DFT (LDA) gives Fe1 In2 Y6 in #189 a density of states within about 0.4 eV of the Fermi energy of 1.376 states/eV per atom, a largest local spin magnetic moment μ_spin of 0.336 μB and a spin polarisation near the Fermi level of -4.85 %. DFT (r2SCAN) gives Ti6TaCo5 in Immm a density of states within about 0.4 eV of the Fermi energy of 0.705 states/eV per atom, a spin polarisation near the Fermi level of 27.50 % and a largest local spin magnetic moment μ_spin of 1.330 μB.